Calculated properties

| crystal | space group | functional | remark | bulk modulus B [GPa] |
|---|---|---|---|---|
| Bi2Sb2S2Te3Se | Cm | rVV10 | - | 35 |
| NaZnCdGaO4 | I-4 | WC | doubtful: it relaxed to a cell whose proportions differ from the given one's by over 8% | 85 |
| BaSr2CaO4 | P4/mmm | PBEsol | - | 92 |
| Y2Fe4Si3Ge | Amm2 | r2SCAN | - | 146 |
| CdSnGeZnS4 | Pm | PBEsol | - | 30 |
| Ge8SiC | Imm2 | PBEsol | - | 81 |
| TaV3CN | Imm2 | PET-OMAD-S (machine-learned potential) | - | 210 |
| MgCd2STe2 | C2 | PET-OMat-S (machine-learned potential) | doubtful | 44 |
| Ga2Si2O7 | C2/m | PBEsol | - | 185 |
| ScTaO4 | I-4m2 | MACE-MPA-0 (machine-learned potential) | - | 165 |
| SrNi | P63/mmc | HSE06 | - | 41 |
| La3P2O | Immm | PBEsol | - | 88 |
| ScNb2Mo | Immm | PET-MAD-S 1.6 (machine-learned potential) | - | 127 |
| PbMgCd2TeSSe2 | P1 | PBEsol | - | 30 |
| Cd2ZnSeTe2 | I-4m2 | PBEsol | - | 47 |
| VRhSn | F-43m | PET-OMAD-S (machine-learned potential) | - | 155 |
| Li2YLuS4 | I-4m2 | PBEsol | - | 61 |
| RbAuH2 | R-3m | PET-MAD-S 1.6 (machine-learned potential) | doubtful: it relaxed to a cell whose proportions differ from the given one's by over 8% | 12 |
| Sn3Pb5O12 | P1 | MACE-MPA-0 (machine-learned potential) | - | 67 |
| ordered Hg0.6Zn0.4Se | R3m | Stillinger-Weber (force field) | - | 58 |
| K5AuI4 | C2/m | PET-OMAD-S (machine-learned potential) | - | 13 |
| BaCoNiP2 | I-4m2 | HSE06 | - | 80 |
| Al4PAsSb2 | P3m1 | PBEsol | - | 63 |
| Zr2V3Ir | R-3m | PBEsol | - | 191 |
| IrNi2InB | P4/mmm | PBEsol | - | 210 |
| CaCd5As4 | P-3m1 | PBEsol | - | 58 |
| CaPdAuGa2 | I-4m2 | PET-OMat-S (machine-learned potential) | - | 65 |
| Zn2Si | Immm | PBEsol | doubtful: two programs disagree under PBEsol | 80 |
| TiPdGe | F-43m | PBEsol | - | 150 |
| Ag2InGaBr4I4 | P1 | PBEsol | - | 6 |
| Be4Mg3Se2Te5 | R3m | PBEsol | - | 50 |
| HfV2PtS8 | C2/m | r2SCAN | - | 49 |